| compound | system | functional | remark | result |
|---|---|---|---|---|
| non-crystalline InGaZnO₄ | O atom (of a hydroxyl; neighbours Zn at 1.99 Å (which has 5 O), Ga at 2.01 Å (5 O), Zn at 2.25 Å (4 O); H at 0.989 Å; 0.99 Å from the defect) at interstitial H (charge +1; as a hydroxyl; nearest metals Ga at 2.5 Å, Zn at 2.5 Å, Zn at 2.7 Å, Ga at 2.7 Å and Ga at 2.8 Å), 1 eV smearing, energy calibration from the experimental ZnO peak position | LAK with a full core hole on r2SCAN geometries | not checked against measurements; a learned potential made the glass; includes a lasting rearrangement of the glass | maximum cross-section σ_max of the 1st of 2 O K-edge absorption peaks 0.91 Mb; absolute height of the 2nd of 2 peaks in the oxygen K-edge absorption spectrum 1.35 Mb |
| the gas-phase reaction BiI → Bi + I | - | a collision-limit estimate on CCSD(T)//PBE0-D3(BJ) | not checked against measurements; spin-orbit coupling is treated only roughly | log10 of an upper bound on the high-pressure rate constant in s⁻¹ at 200 °C -6.3; log10 of an upper bound on the high-pressure rate constant in s⁻¹ at 300 °C -2.7; log10 of an upper bound on the high-pressure rate constant in s⁻¹ at 400 °C -0.1 |